First-principles data

thortveitite-type In2Si2O7, point defect Pt_In, 1-in-6 replacement; SCAN+rVV10 (remark: doubtful: it includes the strain energy of another functional's geometry); substitutional energy: 5.10 eV
LiCe2O3H(100) slab (Immm), slab thickness = 6.9 Å; HSE06; maximum local spin moment: 0.864 μB
copper molybdenum oxide (CuMoO4) (C2/c); PBEsol (remark: doubtful); mean density of states in a window of roughly ±0.4 eV centred on EF: 0.211 states/eV per atom
Co-Ga-Al compound Co2GaAl (Fm-3m), (110)-oriented surface, slab thickness = 10.0 Å; LDA; mean density of states in a window of roughly ±0.2 eV centred on EF: 0.637 states/eV per atom